First-principles data

Q: What does PBE0-D3(BJ)/SMD//B3LYP-D4 give for Si-Ge bond oxidation by H2O2 + NH3 in water (SiGe, cluster model SiH2(OH)-GeH3) (3 extra explicit H2O, preassociated etchant at 1 mol/L, multistep oxidation) (remark: this method missed its lab check; ωB97M-V's barriers for Ge and SiGe are far above those from measured etch rates)?
A: The ΔG‡(25 °C, largest rise from reactants or any earlier minimum) is 35.7 kJ/mol and the log10 of the Eyring rate constant per bond (s⁻¹) at 25 °C and 1 M preassociated etchant is 6.5.

Q: What does ωB97M-V/SMD//B3LYP-D4 give for Zr–N bond scission in Zr(OH)3-NHZr(OH)3 (oxidized Zr nitride surface cluster) by aqueous HF in the presence of H3O⁺ (3 more waters included explicitly, 1 mol dm⁻³ etchant with its components already associated, metal first takes up the new ligand) (remark: this method missed its lab check; the metal has fewer neighbors than in many solids, so may react far more easily than its film; the metal may hold too few waters; ωB97M-V's barriers on metals are below measured ones; forms with a further bridge, which can be much lower, were left out)?
A: The ΔG‡(25 °C, largest rise from reactants or any earlier minimum) is 51.8 kJ/mol and the log10 of the Eyring rate constant per bond (s⁻¹) at 25 °C and 1 M preassociated etchant is 3.7.